1. BaCuSn₃ [#107], +1% biaxial strain parallel to (100), zero out-of-plane strain: PBEsol average DOS within approximately ±0.2 eV of the Fermi level 0.275 states/eV per atom, strain energy Es 1.954 meV per atom, mean biaxial stress (tension positive) 1.157 GPa
2. CdHg₂ZnS₄ [#156], with the lattice vectors of MgHg₂ZnS₄: vdW-DF-cx (remark: doubtful: the gap is so narrow that the bands may be crossed or inverted) theoretical band-gap energy 0.13 eV
3. BeOsGe [#107]: MN12-SX theoretical direct gap Eg,dir 2.136 eV
4. Pt₂Cu₃ [#166], -1.2% (0001) biaxial strain: vdW-DF-C09 average DOS within approximately ±0.2 eV of the Fermi level 0.351 states/eV per atom, strain energy Es 5.240 meV per atom, mean biaxial stress (tension positive) -5.797 GPa
5. Sc₃TaN₄ [#65]: HSE06 theoretical band-gap energy 0.00 eV
6. rutile hafnium oxide, +1% (001) biaxial strain: HSEsol theoretical direct gap Eg,dir 5.404 eV [lab value: unstrained HfO2 (phase not stated): smallest direct gap 5.9 eV]
7. Cd2Si3GeO10 [P-1]: PBEsol Debye temperature from elastic constants 569.2 K
8. CsLaIn₂I₆ [#146]: PBEsol reciprocal of the direction-averaged inverse hole effective mass 0.604 m_e, GH 1.73 GPa, Young's modulus (Voigt–Reuss–Hill average) 4.92 GPa, elastic constant C11 13.35 GPa, elastic constant C12 11.71 GPa